Calculated properties

At the r2SCAN+rVV10 level, BN2Na3 (P2_1/c, monoclinic) shows a shear modulus of 26 GPa and a Young's modulus of 67 GPa. At the r²SCAN level, Ge3Ta5 (I4/mcm, tetragonal) shows a shear modulus of 108 GPa and a Young's modulus of 277 GPa. According to r²SCAN, C4HfNb3 (R-3m, rhombohedral) has a shear modulus of 211 GPa and a Young's modulus of 512 GPa. According to r²SCAN, CuO3Sr2 (Immm, orthorhombic) has a shear modulus of 61 GPa and a Young's modulus of 153 GPa. At the r2SCAN+rVV10 level, NaORb (P4/nmm, tetragonal) shows a shear modulus of 20 GPa and a Young's modulus of 51 GPa. According to r²SCAN, SrB4Se7 (Pmn21) has a shear modulus of 41 GPa and a Young's modulus of 98 GPa. According to r²SCAN, Y4AgS2 (R-3m) has a shear modulus of 29 GPa and a Young's modulus of 77 GPa. At the r²SCAN level, Ca3CoScO6 (R-3c) shows a shear modulus of 86 GPa and a Young's modulus of 215 GPa. According to r2SCAN+D4, AlC3Ho3 (Pmma, orthorhombic) has a shear modulus of 59 GPa and a Young's modulus of 146 GPa. At the r²SCAN level, Hf3N4 (I4/mmm, tetragonal) shows a shear modulus of 154 GPa and a Young's modulus of 381 GPa. At the r²SCAN level, CHf2N (R-3m, rhombohedral) shows a shear modulus of 199 GPa and a Young's modulus of 477 GPa. According to PBEsol, Al4Ga2O9 (C2/m, monoclinic) has a shear modulus of 92 GPa and a Young's modulus of 236 GPa. According to r²SCAN, CaGe4NaRh4 (P4/mmm, tetragonal) has a shear modulus of 51 GPa and a Young's modulus of 131 GPa. At the r²SCAN level, Ba3SrTa2O9 (P63/m) shows a shear modulus of 39 GPa and a Young's modulus of 102 GPa. According to r²SCAN, Gd2O7Ti2 (Fd-3m, cubic) has a shear modulus of 107 GPa and a Young's modulus of 273 GPa. According to r²SCAN, Cr10O15Sr (Cmce, orthorhombic) has a shear modulus of 76 GPa and a Young's modulus of 198 GPa. At the r²SCAN level, Ni2O9V4 (P-3c1, trigonal) shows a shear modulus of 84 GPa and a Young's modulus of 222 GPa. At the r²SCAN level, tetragonal As2BaNi2 shows a shear modulus of 29 GPa and a Young's modulus of 76 GPa. According to r2SCAN+rVV10, Ga4Bi3As (I-42m) has a shear modulus of 29 GPa and a Young's modulus of 73 GPa. According to r²SCAN, MoO32Sc7V8 (C2, monoclinic) has a shear modulus of 47 GPa and a Young's modulus of 127 GPa. At the r²SCAN level, Zr2PbN (P63/mmc) shows a shear modulus of 61 GPa and a Young's modulus of 160 GPa. According to r²SCAN, Ge4Li4Pr3 (Immm, orthorhombic) has a shear modulus of 47 GPa and a Young's modulus of 111 GPa. According to r2SCAN+rVV10, FeGa15Si8Te8 (C2, monoclinic) has a shear modulus of 33 GPa and a Young's modulus of 82 GPa. At the r²SCAN level, Ga2HfTa3 (Fmm2, orthorhombic) shows a shear modulus of 121 GPa and a Young's modulus of 297 GPa.